Calculated properties

formula; symmetry; system; theory; remark; result
orthorhombic MgSc3S; Cmcm; -; PBEsol; -; density of states N(E) averaged over approximately E_F ± 0.2 eV 0.869 states/eV per atom
tetragonal K2CdGeTe4; I-42m; -; SCAN; -; m_e* 0.35 m₀
trigonal RbLiMoO4 (lithium rubidium molybdate); P31c; (0001) plane strained biaxially by +1%; HSE06; doubtful; direction-averaged hole mass m_h (harmonic mean) 3.837 m₀
CaRhF6; R-3; -; optB86b-vdW; -; magnetization M 0.1 μ_B/atom
monoclinic Rh3Ru5; P2/m; -; PBEsol; -; atomic volume 13 A^3/atom
orthorhombic ordered PbS0.25Se0.75; Cmmm; -; PET-OMAD-S (machine-learned potential); -; atomic volume 28 A^3/atom
Co6BSn2; P-62m; -; PET-OMat-S (machine-learned potential); -; bulk modulus B 144 GPa
trigonal CaSn2Te3; P-3m1; (0001) plane strained biaxially by -1%; LDA; -; atomic volume 30 A^3/atom
HfMo2; Fd-3m; -; PET-OMat-S (machine-learned potential); without LO-TO splitting; highest phonon wavenumber at q = 0 (without LO–TO splitting) 340 1/cm
Pt7Ni4; P-1; +1% biaxial strain in the (010) plane; PBEsol; -; "maximum first-shell bond length around platinum 2.760 Å; (010) out-of-plane strain -0.990 %"
orthorhombic Ag5PO4F2; Amm2; uniaxially strained by +1.5% along [100]; r2SCAN; -; "strain energy 0.627 meV atom⁻¹; uniaxial stress (tension positive) 0.961 GPa"
rhombohedral Ru5Pt2Ni; R-3m; -; MACE-MPA-0 (machine-learned potential); -; "elastic stiffness coefficient c11 368.2 GPa; elastic stiffness coefficient c12 264.8 GPa; elastic stiffness coefficient c13 126.0 GPa; elastic stiffness coefficient c33 472.0 GPa; elastic stiffness coefficient c44 -46.98 GPa"
cubic TiCoPtAl; F-43m; uniaxially strained by +2.4% along [001]; r2SCAN+rVV10; doubtful; atomic volume 14 A^3/atom
Nb2PdTe4; C2/m; -; PBEsol; without LO-TO splitting; highest phonon wavenumber at q = 0 (without LO–TO splitting) 247 1/cm
tetragonal MnNiSi4; P4/mmm; -; BEEF-vdW; -; formation enthalpy -0.2 eV per atom
tetragonal Ag4La3SbO4S4; I4mm; -; MS2; -; direction-averaged hole mass m_h (harmonic mean) 1.179 m₀